DFT results

monoclinic C5H6O2S3Se (P2_1/c) by r2SCAN+rVV10 shifted to the HSE06 gap → n∞ 1.99, ion-clamped dielectric constant 3.98, real part of the complex refractive index at 589 nm 2.12, optical anisotropy Δn in the long-wavelength limit 0.155, birefringence at 589 nm 0.236, photon energy hν at the 1 per micron onset of direct absorption 2.66 eV
hexagonal Ti3Ni3Pd (P6_3/m) by r2SCAN → L* 80, a* 0.00, CIE b* -3, chroma C* 3
tetragonal Sr2Pd4As3P (P-4m2) by r2SCAN → unscreened plasma energy of the conduction electrons 3.97 eV, lowest bare plasma energy over all polarisations 2.37 eV, lowest plasmon excitation energy 14.85 eV, plasmonic quality factor −ε1/ε2 at 633 nm 0.92, solar-weighted absorptance of an optically thick sample 39 %, luminous transmittance T_lum for a 10 nm thin film 51 %
tetragonal BaPd4Ga8 (I4/mmm) by r2SCAN → L* 83, a* -2, CIE b* 2, chroma C* 3
orthorhombic K3NbS4 (Pnma) by HSE06 → calculated direct band gap 3.31 eV, calculated energy gap including spin-orbit interaction 3.31 eV
tetragonal TmNi4P2 (P4_2/mnm) by r2SCAN → unscreened plasma energy of the conduction electrons 2.84 eV, lowest bare plasma energy over all polarisations 2.63 eV, lowest plasmon excitation energy 19.40 eV, plasmonic quality factor −ε1/ε2 at 633 nm 0.27, solar-weighted absorptance of an optically thick sample 43 %, luminous transmittance T_lum for a 10 nm thin film 36 %
Sc3Mg2Zr2 (Cmmm) by r2SCAN → ε1 at 633 nm -2.4, imaginary part of the dielectric function at 633 nm 21
monoclinic Ba2Zn2In (C2/m) by r2SCAN → 450 nm reflectance 53 %, 550 nm reflectance 52 %, 633 nm reflectance 51 %, 650 nm reflectance 50 %
LaRh2IrAl4 (R-3m) by r2SCAN → average Bader volume per La atom 25.0 Å³, average Bader volume per Rh atom 27.0 Å³, average Bader volume per Ir atom 25.0 Å³, average Bader volume per Al atom 9.0 Å³
hexagonal Sr4Pt9Al13 (P-6m2) by r2SCAN → L* 84, a* -1, CIE b* 6, chroma C* 6
Pd4AgZn15 (P4/mmm) by r2SCAN → imaginary part of the interband dielectric function at 0.5 eV 62, imaginary part of the interband dielectric function at 0.75 eV 26, imaginary part of the interband dielectric function at 1 eV 9.3, imaginary part of the interband dielectric function at 1.25 eV 4.3, imaginary part of the interband dielectric function at 1.5 eV 4.6, imaginary part of the interband dielectric function at 2 eV 12
tetragonal YbOSe (P4/nmm) by r2SCAN → ΔHf -2.4 eV atom⁻¹
hexagonal Sc4AuSiC2 (P-6m2) by r2SCAN → interband ε2 averaged over 800–2500 nm 16
Y2Pd3GaSi4 (P-4m2) by r2SCAN → electric field gradient Vzz at Y 5.18 ×10²¹ V/m², asymmetry parameter of the electric field gradient at Y 0.17, electric field gradient Vzz at Ga -4.11 ×10²¹ V/m², asymmetry parameter of the electric field gradient at Ga 0.00, magnitude of the Ga quadrupole coupling constant 17.0 MHz, highest pure quadrupole resonance frequency of gallium 8.49 MHz
orthorhombic In2SnMoO8 (Cmmm) by r2SCAN → average electron effective mass 0.69 m₀
trigonal dysprosium oxysulfide (P-3m1) by r2SCAN → average electron effective mass 0.67 m₀
C18H14FNO3S (P-1) by r2SCAN+rVV10 → calculated direct band gap 3.47 eV
monoclinic Y3IrC4 (C2/m) by r2SCAN → imaginary part of the interband dielectric function at 3 eV 9.3, imaginary part of the interband dielectric function at 5 eV 5.6
monoclinic zirconium(IV) telluride (C2/m) by r2SCAN+rVV10 → N(EF) including spin-orbit coupling 0.28 per eV per atom
Sr2EuS3 (P-3m1) by r2SCAN+rVV10 → volume per atom 27 Å³ per atom
monoclinic CaV3(P2O7)2 (P2_1/c) by r2SCAN+U → average Bader volume per Ca atom 12.7 Å³, average Bader volume per V atom 10.3 Å³, average Bader volume per P atom 2.8 Å³, average Bader volume per O atom 14.3 Å³
tetragonal YAgGa2Al (I-4m2) by r2SCAN → electric field gradient Vzz at Y 3.12 ×10²¹ V/m², asymmetry parameter of the electric field gradient at Y 0.00, electric field gradient Vzz at Ag -4.13 ×10²¹ V/m², asymmetry parameter of the electric field gradient at Ag 0.00, electric field gradient Vzz at Ga -0.54 ×10²¹ V/m², asymmetry parameter of the electric field gradient at Ga 0.48
cubic ErCu2In (Fm-3m) by r2SCAN → average Bader volume per Er atom 15.2 Å³, average Bader volume per Cu atom 16.8 Å³, average Bader volume per In atom 20.9 Å³
tetragonal Nb5VIr2 (P-4m2) by r2SCAN → unscreened plasma frequency 3.96 eV, root-mean-square Fermi velocity 4.21 ×10⁵ m/s, figure of merit ρ0λ 14.1 ×10⁻¹⁶ Ω m², lowest plasma frequency ωp 3.82 eV, maximum plasma energy ħω_p 4.03 eV, ρλ product along the best axis 13.7 ×10⁻¹⁶ Ω m²